At the RPBE//rev-vdW-DF2 level, cyclo[C(O)CCH2CHCHCHCHCH](ads) + O(ads) → cyclo[C(O)CCH2CHCHCCHCH](ads) + OH(ads) on Rh(100) (remark: a lower path, on which other bonds change too, may exist) shows a barrier height from the separately adsorbed reactants of 1.34 eV.

At the optB88-vdW//rev-vdW-DF2 level, cyclo[C(CH2CH3)(O)CHCCHCH](ads) + O(ads) → cyclo[C(CH2CH3)(O)CHCCCH](ads) + OH(ads) on Ir(100) (remark: the same calculation in rev-vdW-DF2 missed its lab check) shows a barrier height from the separately adsorbed reactants of 1.25 eV.